Calculated properties

Formula, Space group, Functional, Mean interband ε2 from 800 to 2500 nm
Au5Zn2Al, Pbam, r²SCAN, 27